Computed values

At the transition-state theory on ωB97M(2)//PBE0-D3(BJ) level, the gas-phase reaction BiH2(NiPr2) → BiH + HNiPr2 (remark: not checked against measurements; the products need a change of spin) shows a log10 of the high-pressure-limit rate constant in s⁻¹ at 200 °C of -1.3, a log10 of the high-pressure-limit rate constant in s⁻¹ at 300 °C of 1.2 and a log10 of the high-pressure-limit rate constant in s⁻¹ at 400 °C of 3.0.
According to transition-state theory on PBE0-D3(BJ), the gas-phase reaction SbH2(OiPr) → SbH + iPrOH (remark: not checked against measurements; the products need a change of spin) has a log10 of the high-pressure-limit rate constant in s⁻¹ at 200 °C of -7.3, a log10 of the high-pressure-limit rate constant in s⁻¹ at 300 °C of -3.7 and a log10 of the high-pressure-limit rate constant in s⁻¹ at 400 °C of -1.2.
According to transition-state theory on CCSD(T)//PBE0-D3(BJ), the gas-phase reaction BiH2(hmds) → BiH + SiMe3(NHSiMe3) (hmds: bis(trimethylsilyl)amido) (remark: not checked against measurements; the products need a change of spin) has a log10 of the high-pressure-limit rate constant in s⁻¹ at 200 °C of -1.8, a log10 of the high-pressure-limit rate constant in s⁻¹ at 300 °C of 0.8 and a log10 of the high-pressure-limit rate constant in s⁻¹ at 400 °C of 2.6.
According to transition-state theory on ωB97M(2)//PBE0-D3(BJ), the gas-phase reaction Mg(NiPr2)2 → MgH(NiPr2) + iPrN=CMe2 (remark: not checked against measurements; the saddle lies below the separated products) has a log10 of the high-pressure-limit rate constant in s⁻¹ at 200 °C of -0.8, a log10 of the high-pressure-limit rate constant in s⁻¹ at 300 °C of 1.7 and a log10 of the high-pressure-limit rate constant in s⁻¹ at 400 °C of 3.5.
According to transition-state theory on ωB97M(2)//PBE0-D3(BJ), the gas-phase reaction SiH3Cl → SiHCl + H2 (remark: not checked against measurements) has a log10 of the high-pressure-limit rate constant in s⁻¹ at 200 °C of -16.2, a log10 of the high-pressure-limit rate constant in s⁻¹ at 300 °C of -10.9 and a log10 of the high-pressure-limit rate constant in s⁻¹ at 400 °C of -7.1.
According to transition-state theory on PBE0-D3(BJ), the gas-phase reaction InH2(OiPr) → InH2(OH) + propene (remark: not checked against measurements) has a log10 of the high-pressure-limit rate constant in s⁻¹ at 200 °C of -13.5, a log10 of the high-pressure-limit rate constant in s⁻¹ at 300 °C of -8.8 and a log10 of the high-pressure-limit rate constant in s⁻¹ at 400 °C of -5.4.
At the transition-state theory on PBE0-D3(BJ) level, the gas-phase reaction Be(OiPr)2 → Be(OH)(OiPr) + propene (remark: not checked against measurements) shows a log10 of the high-pressure-limit rate constant in s⁻¹ at 200 °C of -15.4, a log10 of the high-pressure-limit rate constant in s⁻¹ at 300 °C of -10.3 and a log10 of the high-pressure-limit rate constant in s⁻¹ at 400 °C of -6.7.
According to transition-state theory on CCSD(T)//PBE0-D3(BJ), the gas-phase reaction Al(nPr)Cl2 → AlHCl2 + propene (remark: not checked against measurements) has a log10 of the high-pressure-limit rate constant in s⁻¹ at 200 °C of -3.3, a log10 of the high-pressure-limit rate constant in s⁻¹ at 300 °C of -0.5 and a log10 of the high-pressure-limit rate constant in s⁻¹ at 400 °C of 1.5.
At the transition-state theory on ωB97M-V//PBE0-D3(BJ) level, the gas-phase reaction GaMe2(OMe) → GaHMe2 + HCHO (remark: not checked against measurements; the saddle lies below the separated products) shows a log10 of the high-pressure-limit rate constant in s⁻¹ at 200 °C of -3.8, a log10 of the high-pressure-limit rate constant in s⁻¹ at 300 °C of -0.8 and a log10 of the high-pressure-limit rate constant in s⁻¹ at 400 °C of 1.3.
According to transition-state theory on PBE0-D3(BJ), the gas-phase reaction HfCl3(OiPr) → HfCl3(OH) + propene (remark: not checked against measurements) has a log10 of the high-pressure-limit rate constant in s⁻¹ at 200 °C of -12.4, a log10 of the high-pressure-limit rate constant in s⁻¹ at 300 °C of -7.8 and a log10 of the high-pressure-limit rate constant in s⁻¹ at 400 °C of -4.6.
At the transition-state theory on CCSD(T)//PBE0-D3(BJ) level, the gas-phase reaction Ag(NEtMe) → AgH + MeN=CHMe (remark: not checked against measurements) shows a log10 of the high-pressure-limit rate constant in s⁻¹ at 200 °C of -3.5, a log10 of the high-pressure-limit rate constant in s⁻¹ at 300 °C of -0.6 and a log10 of the high-pressure-limit rate constant in s⁻¹ at 400 °C of 1.5.
At the transition-state theory on CCSD(T)//PBE0-D3(BJ) level, the gas-phase reaction InMe2(OiPr) → InMe2(OH) + propene (remark: not checked against measurements) shows a log10 of the high-pressure-limit rate constant in s⁻¹ at 200 °C of -14.6, a log10 of the high-pressure-limit rate constant in s⁻¹ at 300 °C of -9.6 and a log10 of the high-pressure-limit rate constant in s⁻¹ at 400 °C of -6.1.
At the transition-state theory on r²SCAN-D4//PBE0-D3(BJ) level, the gas-phase reaction TeHI → Te + HI (remark: not checked against measurements; the products need a change of spin) shows a log10 of the high-pressure-limit rate constant in s⁻¹ at 200 °C of -3.6, a log10 of the high-pressure-limit rate constant in s⁻¹ at 300 °C of -0.7 and a log10 of the high-pressure-limit rate constant in s⁻¹ at 400 °C of 1.4.
At the transition-state theory on ωB97M-V//PBE0-D3(BJ) level, the gas-phase reaction SiHMe(OEt)2 → Si(OEt)2 + CH4 (remark: not checked against measurements) shows a log10 of the high-pressure-limit rate constant in s⁻¹ at 200 °C of -26.6, a log10 of the high-pressure-limit rate constant in s⁻¹ at 300 °C of -19.6 and a log10 of the high-pressure-limit rate constant in s⁻¹ at 400 °C of -14.7.
According to transition-state theory on PBE0-D3(BJ), the gas-phase reaction Ti(NMe2)3(NEt2) → Ti(NHEt)(NMe2)3 + C2H4 (remark: not checked against measurements) has a log10 of the high-pressure-limit rate constant in s⁻¹ at 200 °C of -16.6, a log10 of the high-pressure-limit rate constant in s⁻¹ at 300 °C of -11.4 and a log10 of the high-pressure-limit rate constant in s⁻¹ at 400 °C of -7.8.
According to transition-state theory on ωB97M(2)//PBE0-D3(BJ), the gas-phase reaction Sn(tBu)Cl3 → SnHCl3 + Me2C=CH2 (remark: not checked against measurements) has a log10 of the high-pressure-limit rate constant in s⁻¹ at 200 °C of -22.5, a log10 of the high-pressure-limit rate constant in s⁻¹ at 300 °C of -16.2 and a log10 of the high-pressure-limit rate constant in s⁻¹ at 400 °C of -11.8.
At the transition-state theory on CCSD(T)//ωB97M-V level, the gas-phase reaction In(OiPr) → InH + Me2CO (remark: not checked against measurements; the saddle lies below the separated products) shows a log10 of the high-pressure-limit rate constant in s⁻¹ at 200 °C of -1.3, a log10 of the high-pressure-limit rate constant in s⁻¹ at 300 °C of 1.2 and a log10 of the high-pressure-limit rate constant in s⁻¹ at 400 °C of 3.0.
At the transition-state theory on PBE0-D3(BJ) level, the gas-phase reaction InEt → InH + C2H4 (remark: not checked against measurements; the saddle lies below the separated products) shows a log10 of the high-pressure-limit rate constant in s⁻¹ at 200 °C of 1.5, a log10 of the high-pressure-limit rate constant in s⁻¹ at 300 °C of 3.5 and a log10 of the high-pressure-limit rate constant in s⁻¹ at 400 °C of 4.9.
At the transition-state theory on PBE0-D3(BJ)//ωB97M-V level, the gas-phase reaction BH2(NMe2) → BH3 + MeN=CH2 (remark: not checked against measurements; the saddle lies below the separated products) shows a log10 of the high-pressure-limit rate constant in s⁻¹ at 200 °C of -11.9, a log10 of the high-pressure-limit rate constant in s⁻¹ at 300 °C of -7.3 and a log10 of the high-pressure-limit rate constant in s⁻¹ at 400 °C of -4.1.
According to transition-state theory on PBE0-D3(BJ), the gas-phase reaction Hf(OiPr)4 → Hf(OH)(OiPr)3 + propene (remark: not checked against measurements) has a log10 of the high-pressure-limit rate constant in s⁻¹ at 200 °C of -15.5, a log10 of the high-pressure-limit rate constant in s⁻¹ at 300 °C of -10.3 and a log10 of the high-pressure-limit rate constant in s⁻¹ at 400 °C of -6.7.
At the transition-state theory on PBE0-D3(BJ) level, the gas-phase reaction InH2(hmds) → InH + SiMe3(NHSiMe3) (hmds: bis(trimethylsilyl)amido) (remark: not checked against measurements) shows a log10 of the high-pressure-limit rate constant in s⁻¹ at 200 °C of -6.6, a log10 of the high-pressure-limit rate constant in s⁻¹ at 300 °C of -3.1 and a log10 of the high-pressure-limit rate constant in s⁻¹ at 400 °C of -0.7.
According to transition-state theory on CCSD(T)//PBE0-D3(BJ), the gas-phase reaction InH2Et → InH3 + C2H4 (remark: not checked against measurements) has a log10 of the high-pressure-limit rate constant in s⁻¹ at 200 °C of -4.0, a log10 of the high-pressure-limit rate constant in s⁻¹ at 300 °C of -1.1 and a log10 of the high-pressure-limit rate constant in s⁻¹ at 400 °C of 1.0.
According to transition-state theory on ωB97M(2)//PBE0-D3(BJ), the gas-phase reaction PH2(OSiMe3) → PH + SiMe3(OH) (remark: not checked against measurements; the products need a change of spin) has a log10 of the high-pressure-limit rate constant in s⁻¹ at 200 °C of -16.8, a log10 of the high-pressure-limit rate constant in s⁻¹ at 300 °C of -11.5 and a log10 of the high-pressure-limit rate constant in s⁻¹ at 400 °C of -7.7.
According to transition-state theory on r²SCAN-D4//PBE0-D3(BJ), the gas-phase reaction V(OEt)4 → VH(OEt)3 + MeCHO (remark: not checked against measurements; the saddle lies below the separated products) has a log10 of the high-pressure-limit rate constant in s⁻¹ at 200 °C of -8.6, a log10 of the high-pressure-limit rate constant in s⁻¹ at 300 °C of -4.8 and a log10 of the high-pressure-limit rate constant in s⁻¹ at 400 °C of -2.0.